{"formula": "Cu2 Ti1 Zr1", "sg": "Cm", "xc": "EAM (force field)", "remark": "doubtful: it relaxed to a cell whose proportions differ from the given one's by over 8%", "Voigt–Reuss–Hill shear modulus [GPa]": 21.25, "Young's modulus (Voigt–Reuss–Hill average) [GPa]": 59.90}
{"formula": "Mo1 O12 W3", "sg": "P4", "case": "neutral point defect Vac_W (site 2 of 3), 32-atom supercell, elemental reference states", "xc": "PBE", "ΔEf [eV]": 17.8}
{"formula": "Mo2 Nb2 W3", "sg": "C2/m", "xc": "LDA", "formation enthalpy [eV atom⁻¹]": -0.1}
{"formula": "In3GaTe2Se2", "sg": "Cm", "case": "sheet, 2 layers", "xc": "LDA", "remark": "doubtful", "E_vac − E_CBM [eV]": 4.6}
{"formula": "(010)-oriented Si2 Sn1 surface", "sg": "Imm2", "case": "6.1 Å slab, dangling bonds saturated with H", "xc": "BLYP", "E_vac − E_CBM [eV]": 3.5}
{"formula": "Mo5 Ta1", "sg": "P4/mmm", "xc": "PW91", "average volume per atom [A^3/atom]": 16}
{"formula": "Sn4As3P", "sg": "Pm-3m", "case": "S substituting for P, 1 in 4", "xc": "PBEsol", "DOS near EF (about ±0.4 eV) [states/eV per atom]": 0.374}
{"formula": "alpha-zirconium", "sg": "P63/mmc", "case": "point defect Hf_Zr, 2.78% Hf substitution", "xc": "r2SCAN", "DOS near EF (about ±0.4 eV) [states/eV per atom]": 0.953}
{"formula": "Ag1 Br2 Cu1", "sg": "P-4m2", "case": "neutral point defect Ag_Cu, 32-site supercell", "xc": "GFN1-xTB (tight binding)", "theoretical widest DOS gap near the Fermi level EF [eV]": 2.146, "theoretical highest occupied to lowest unoccupied eigenvalue gap [eV]": 2.146}
{"formula": "(110)-oriented silica surface", "sg": "C2221", "case": "13.0 Å thin film", "xc": "PBE0@PBE", "valence band maximum below the vacuum level [eV]": 8.1, "experiment": "SiO2 (amorphous): ionisation energy 9.4 eV"}
{"formula": "CrBr3", "case": "sheet", "xc": "r2SCAN", "E_vac − E_CBM [eV]": 4.6}
{"formula": "As1 P1 Sn1 Zn1", "sg": "R3m", "xc": "PBE", "cell parameter a [Å]": 4.138, "lattice parameter c [Å]": 20.07}
{"formula": "3R-molybdenum diselenide", "sg": "R3m", "case": "2D form, 3-layer slab", "xc": "PBE+D3(BJ)", "cleaving energy [J/m²]": 0.6}
{"formula": "zinc metasilicate", "sg": "R32", "xc": "GW (G0W0 from PBE)", "theoretical Eg [eV]": 5.1}
{"formula": "Hf2 N4 Ti1 Zr1", "sg": "I4/mmm", "xc": "r2SCAN", "DOS near EF (about ±0.4 eV) [states/eV per atom]": 0.365}
{"formula": "CSi3", "sg": "P-4m2", "case": "Co substituting for Si (next to 4 Si), 1 in 24", "xc": "PBEsol", "mean dopant–neighbour distance over the 4 closest atoms [Å]": 2.325, "ΔV_atom/V_atom [%]": -6.962}
{"formula": "(11-20)-oriented N2 Ta1 W1 surface", "sg": "P3m1", "case": "6.1 Å thin film", "xc": "r2SCAN", "E_vac − E_CBM [eV]": 3.8}
{"formula": "(110)-oriented 3C-aluminum nitride surface", "case": "7.8 Å thin film", "xc": "LAK", "E_vac − E_CBM [eV]": 2.8, "experiment": "AlN (P63mc): electron affinity 1.9 eV"}
{"formula": "TlGaPAs", "sg": "R3m", "case": "neutral As-on-Ga antisite, 28-atom cell, from the pure elements", "xc": "PBEsol+D3(BJ)", "remark": "doubtful: it includes the strain energy of another functional's geometry", "ΔEf [eV]": 1.8}
{"formula": "InAl4Sb5", "sg": "R3m", "case": "(11-20) surface, 8.8 Å film", "xc": "PBEsol", "average nearest-neighbour interatomic distance [Å]": 2.677, "z_max − z_min of the slab's atomic positions [Å]": 7.703, "separation of the closest pair of atoms [Å]": 2.650}
{"formula": "Mg1 O6 Sn5", "sg": "Pmm2", "xc": "r2SCAN+rVV10", "remark": "doubtful: it includes the strain energy of another functional's geometry", "formation enthalpy [eV atom⁻¹]": -1.6}
{"formula": "Cd1 O2 Zn1", "sg": "P-4m2", "case": "point defect Al_Zn, substituted fraction x = 1/8", "xc": "SevenNet-l3i5 (machine-learned potential)", "substitution energy E_sub [eV]": -3.8}
{"formula": "Al6 In1 P7", "sg": "Cm", "case": "neutral point defect Vac_P (site 5 of 7), 42-site supercell", "xc": "LDA", "remark": "doubtful", "theoretical widest DOS gap near the Fermi level EF [eV]": 0.365}
{"formula": "Al1 Bi2 O6 Ru1", "sg": "R-3", "xc": "PBE", "remark": "doubtful: it includes the strain energy of another functional's geometry", "ΔE_mix vs. R3c BiRuO3 and R3c BiAlO3 [meV/atom]": 31.79}
{"formula": "monoclinic HfO2", "sg": "P21/c", "case": "neutral Li interstitial, 24-atom cell, from the pure elements", "xc": "SevenNet-0+D3(BJ) (machine-learned potential)", "ΔEf [eV]": 0.7}
{"formula": "Ga1 In3 N4", "sg": "Cm", "xc": "PBEsol", "average volume per atom [A^3/atom]": 14}
{"formula": "Cd1 P1 Se3", "sg": "R-3", "xc": "r2SCAN+D3(BJ)", "incompressibility [GPa]": 28}
{"formula": "(100)-oriented As1 Cu2 surface", "sg": "P4/nmm", "case": "7.5 Å thin film", "xc": "r2SCAN+rVV10", "DOS near EF (about ±0.2 eV) [states/eV per atom]": 0.502}
{"formula": "(001)-oriented rocksalt cadmium oxide surface", "case": "14.1 Å thin film", "xc": "r2SCAN+rVV10", "theoretical direct band gap [eV]": 1.652, "experiment": "CdO (Fm-3m): smallest direct gap 2.22 eV (polycrystal, optical, degenerate n-type, annealed at 800 C, Burstein shifted, photocurrent spectroscopy)"}
{"formula": "AuGa8Sb", "sg": "C2", "case": "neutral Ga vacancy (3-fold site), 30-atom cell, from the pure elements", "xc": "revPBE", "remark": "doubtful: it includes the strain energy of another functional's geometry", "ΔEf [eV]": 0.2}
{"formula": "(001)-oriented tetragonal tungsten disilicide surface", "case": "15.7 Å thin film", "xc": "PBEsol", "DOS near EF (about ±0.2 eV) [states/eV per atom]": 0.370}
{"formula": "Co3 F8 Li4 O1", "sg": "Cm", "case": "point defect Mn_Co (site 2 of 3), substituted fraction x = 1/9", "xc": "r2SCAN", "theoretical widest DOS gap near the Fermi level EF [eV]": 0.444, "theoretical highest occupied to lowest unoccupied eigenvalue gap [eV]": 0.074}